First-principles data

Li3Sc3Pd2PtSi3 (space group Imm2)
functional: B3LYP
theoretical energy gap: 1.51 eV